Sc4Sb3Se in Pmm2 by HISS → mean density of states in a window of roughly ±0.4 eV centred on EF 0.304 states/eV per atom
HfPd6Al in P4/mmm, zinc substituting for palladium (Zn_Pd) (next to 4 Hf and 8 Pd), substitution level 1/24 by r2SCAN+rVV10 → mean density of states in a window of roughly ±0.4 eV centred on EF 0.189 states/eV per atom
MoAs (molybdenum monoarsenide) in P3m1, neutral molybdenum interstitial (Mo_i), supercell of 36 atoms by optPBE-vdW → mean density of states in a window of roughly ±0.4 eV centred on EF 0.557 states/eV per atom
Fe4Co8SiGe3 in Pm-3m by PBEsol → mean density of states in a window of roughly ±0.4 eV centred on EF 1.150 states/eV per atom, spin polarization near the Fermi level -68.63 %, maximum spin magnetic moment on a single atom 2.729 μ_B, MAE (positive for easy axis) 0.000 meV per atom, magnetocrystalline anisotropy energy density (positive for an easy axis) 0.000 MJ/m³, orbital moment of the most magnetic element 0.071 μ_B
Ti3Ir in Fm-3m, neutral boron interstitial defect (B_i), supercell of 32 atoms by HSE06 → mean density of states in a window of roughly ±0.4 eV centred on EF 0.936 states/eV per atom
Y2CuAs2 in P6_3/mmc, lanthanum substituting for yttrium (La_Y), substitution level 1/12 by r2SCAN+SOC → mean density of states in a window of roughly ±0.4 eV centred on EF 0.307 states/eV per atom
TiIrRhIn in I-4m2, niobium substituting for titanium (Nb_Ti), substitution level 1/8 by r2SCAN+rVV10 → mean density of states in a window of roughly ±0.4 eV centred on EF 0.343 states/eV per atom
Y4CSeS in Imma by r2SCAN → mean density of states in a window of roughly ±0.4 eV centred on EF 0.495 states/eV per atom, enthalpy of mixing ΔH_mix from the Cmmm end members Y4CS2 and Y4CSe2 12.72 meV per atom
MgPtSi in Pnma by HSE06 → mean density of states in a window of roughly ±0.4 eV centred on EF 0.245 states/eV per atom
Mg3La4Y in P4/mmm, Sr substituting for La (13-fold site), 1 in 16 by BEEF-vdW → mean density of states in a window of roughly ±0.4 eV centred on EF 1.293 states/eV per atom
Pd7Cu4Ga in P-3m1, Ag substituting for Pd (next to 6 Cu and 8 Pd), 1 in 21 by HSE12 → mean density of states in a window of roughly ±0.4 eV centred on EF 0.233 states/eV per atom
VZn2Ga in P4/mmm, neutral antisite vanadium on the zinc sublattice, supercell of 32 atoms by PBEsol → mean density of states in a window of roughly ±0.4 eV centred on EF 0.458 states/eV per atom